Calculated properties

Ba1 Bi2 Ca1 Zn1 (Cmc2_1, no. 36), under biaxial strain of +1% in the (001) plane by DFT-PBEsol (remark: without LO-TO splitting) => highest optical phonon frequency at Γ 215 1/cm